Computed values

A nitrogen–zirconium defect pair (N_O–Zr_Si) in quartz (SiO₂) (#154) (charge +1, atom: Zr with 6 O at 1.91 to 2.66 Å and 1 N at 2.06 Å, part of the defect) was studied in r2SCAN, where its Zr Bader charge q (ground state) equals 2.57 e. Within r2SCAN, a Ga atom (bonded to 5 O at 1.86 to 2.04 Å) in Ga₂O₃ in the amorphous state (melt-quench model no. 5, without defects) (remark: such values missed their lab check; a learned potential made the glass) is found to have a ⁷¹Ga quadrupolar coupling constant C_Q of -12.9 MHz and a quadrupolar asymmetry of 0.37. A C atom (bonded to 3 H and C) of intact adsorbed butanal on hydroxyl-covered anatase TiO₂(001) with a terminal OH density of 4.7 × 10¹⁴ cm⁻² (surface coverage 0.78 nm⁻²) was studied in r2SCAN ΔSCF on r2SCAN+rVV10 geometries (remark: not checked against measurements; the real surface's full reconstruction is left out; at best metastable, as a reacted form is lower; a bond of the surface opens), where its core-level C 1s binding-energy shift (relative to C bonded to 3 H and C in gaseous butanal) equals -0.28 eV, its initial-state part of the C 1s shift (relative to C bonded to 3 H and C in gaseous butanal) equals 0.73 eV and its final-state (screening) part of the C 1s shift (relative to C bonded to 3 H and C in gaseous butanal) equals -1.01 eV. SiH₃N(CH₃)₂* on Si-terminated NiSi₂(111) precovered by N(CH₃)₂* at 3.5 nm⁻² (surface cell area 1.15 nm²) was studied in rev-vdW-DF2, where its total net Bader charge summed over the adsorbate atoms equals -0.02 e, its adsorption-induced work function change equals 0.18 eV and its ω_max of the adsorbate (harmonic) equals 2987 cm-1.